Simulation summary

NiSi growth on Ni/Si-terminated NiSi(111) by thermal ALD with Ni(iPr2DAD)2 as precursor and SiH4 followed by H2 as co-reactants (doses: 10 Pa for 2 s then 100 Pa for 10 s then 100 Pa for 10 s, with 5 s purges, iPr-dad: 1,4-diisopropyl-1,4-diazabutadiene) was studied in a mean-field microkinetic model on optB88-vdW//rev-vdW-DF2 (worse than guessing on published processes) (remark: this model missed its lab check; growth from the precursor alone may be false; the model has no sink for the precursor's carbon, so any that stays limits growth; no growth of NiSi, with solid SiC favoured; that may be false, as this functional puts deposition too far uphill), where its net growth per cycle of nickel at a deposition temperature of 300 °C equals 0.034 atoms/nm² and its net growth per cycle of silicon at a deposition temperature of 300 °C equals 0.068 atoms/nm².
thermal ALD of NiSi2 on Si-terminated NiSi2(111) from NiCp(NO), then SiHCl3, then H2 (doses: 10 Pa for 2 s then 100 Pa for 10 s then 100 Pa for 10 s, with 5 s purges) was studied in a mean-field microkinetic model on r²SCAN+rVV10//rev-vdW-DF2 (worse than guessing on published processes) (remark: this model missed its lab check; growth from the precursor alone may be false; the model has no sink for the precursor's carbon, so any that stays limits growth; some by-products' volatility is assumed; saturation is unsure, as dense layers rebuild the surface; no growth of NiSi2, with solid Si3N4 favoured; that may be false, as this functional puts deposition too far uphill), where its net growth per cycle of nickel at a deposition temperature of 100 °C equals 0.00 atoms/nm² and its net growth per cycle of silicon at a deposition temperature of 100 °C equals 0.00 atoms/nm².